Q: What does r2SCAN+rVV10 give for an orthorhombic (Pca2_1) Hf$_{0.5}$Zr$_{0.5}$O$_{2}$(111) ferroelectric capacitor with Ru(0001) electrodes at zero bias (6 cation planes thick, ordered alloy, hcp Ru strained to fit the film, abrupt single-domain model, polarization counted from cubic fluorite, with Nb in place of the metal of the electrode's first plane at its top interface, polarized away from the top interface, at the interface that the polarization points toward) (remark: not checked against measurements)?
A: The 2D density of O(film)···Ru(electrode) close contacts is 6.6 per nm², the shortest O(film)–Ru(electrode) distance is 2.03 Å, the average length of interfacial contacts between O atoms of the film and Ru atoms of the electrode is 2.09 Å, the 2D density of Zr(film)···Ru(electrode) close contacts is 17.7 per nm², the shortest Zr(film)–Ru(electrode) distance is 2.92 Å and the average length of interfacial contacts between Zr atoms of the film and Ru atoms of the electrode is 3.37 Å.